DFT results

Task: estimate the rigid-ion Morse (force field) result for MgZnO2 in P3m1 (+1% (0001) biaxial strain) (remark: without LO-TO splitting).
Answer: top zone-centre optical mode 630 cm⁻¹